* ordered Sb0.5P0.5AsAl (space group Imm2): PBEsol+D3(BJ) (remark: doubtful) density of states within about 0.2 eV of the Fermi level 0.168 states/eV per atom
* Al2RhRu (space group P4/mmm): PW91 density of states within about 0.2 eV of the Fermi level 0.432 states/eV per atom, mean Fermi velocity 5.192 10⁵ m/s
* InAgNi (space group P3m1), constrained to the NiCuIn lattice: PBE density of states within about 0.2 eV of the Fermi level 0.416 states/eV per atom
* SiSb (space group Fm-3m): WC density of states within about 0.2 eV of the Fermi level 0.426 states/eV per atom, mean Fermi velocity 14.25 10⁵ m/s
* cubic TiLaO3 (space group Pm-3m), at a pressure of 4 GPa: r2SCAN density of states within about 0.2 eV of the Fermi level 0.349 states/eV per atom
* CuPt-ordered GaAs0.5Sb0.5, uniaxial strain ε = -1.5% along [0001]: PBE density of states within about 0.2 eV of the Fermi level 0.030 states/eV per atom, energy relative to the unstrained cell 2.301 meV/atom, uniaxial stress, positive in tension -1.579 GPa
* In2Te3, nanosheet: revPBE density of states within about 0.2 eV of the Fermi level 0.369 states/eV per atom
* Al3CoTi2 (space group P4mm), at a pressure of 5 GPa: r2SCAN density of states within about 0.2 eV of the Fermi level 0.713 states/eV per atom